Q: What does PW91 give for Co4WTi in F-43m, cubic?
A: The density of states within about 0.2 eV of the Fermi level is 1.596 states/eV per atom, the spin polarisation near the Fermi level is -15.64 % and the largest spin moment on one atom is 0.408 μB.

Task: estimate the DFT (PBEsol) result for RuVSi in F-43m, cubic.
Answer: density of states within about 0.2 eV of the Fermi level 1.485 states/eV per atom, mean Fermi velocity 2.312 10⁵ m/s, Drude plasma energy (mean over directions) 4.330 eV, resistivity times mean free path, ρλ (mean over directions) 7.392 10⁻¹⁶ Ω m², shear modulus (Hill average) 38.61 GPa and Young's modulus (Hill average) 108.8 GPa

Task: estimate the DFT (PBE) result for TiZrN2 in R-3m, rhombohedral.
Answer: density of states within about 0.2 eV of the Fermi level 0.379 states/eV per atom

Task: estimate the revPBE result for a two-dimensional (2D) nanosheet of GeSb2S4 (in the unit cell of GeSb2Se4) (remark: doubtful).
Answer: density of states within about 0.2 eV of the Fermi level 0.133 states/eV per atom

Q: What does DFT (PBEsol) give for PdCoFeMn in Amm2, orthorhombic?
A: The density of states within about 0.2 eV of the Fermi level is 0.864 states/eV per atom, the spin polarisation near the Fermi level is -61.59 % and the largest spin moment on one atom is 3.663 μB.

Q: What does revPBE give for SrCu2As2 in I4/mmm (on the lattice of SrPd2As2)?
A: The density of states within about 0.2 eV of the Fermi level is 0.270 states/eV per atom.

Q: What does DFT (PBEsol) give for FeAgLiTe2 in C2/m, monoclinic (at p = 6 GPa) (remark: not the ground state)?
A: The density of states within about 0.2 eV of the Fermi level is 0.892 states/eV per atom, the spin polarisation near the Fermi level is -63.83 % and the largest spin moment on one atom is 2.687 μB.

Task: estimate the LAK result for ZrNbO4 in P-4m2, tetragonal (-1.5% (110) biaxial strain).
Answer: density of states within about 0.2 eV of the Fermi level 0.655 states/eV per atom

Task: estimate the DFT (r2SCAN) result for AgTi2 in I4/mmm, tetragonal.
Answer: density of states within about 0.2 eV of the Fermi level 0.594 states/eV per atom and mean Fermi velocity 3.805 10⁵ m/s

Task: estimate the rev-vdW-DF2 result for HfPtSe4 in C2/m (-2.4% biaxial strain in the (100) plane).
Answer: density of states within about 0.2 eV of the Fermi level 0.178 states/eV per atom, energy relative to the unstrained cell 10.01 meV/atom and mean in-plane stress, positive in tension -2.756 GPa

Task: estimate the r²SCAN+rVV10 result for FeS in P4/nmm.
Answer: density of states within about 0.2 eV of the Fermi level 0.471 states/eV per atom and mean Fermi velocity 3.435 10⁵ m/s

Q: What does WC give for V2TiWSi4 in Pmm2, orthorhombic (-2.25% (100) biaxial strain)?
A: The density of states within about 0.2 eV of the Fermi level is 0.488 states/eV per atom.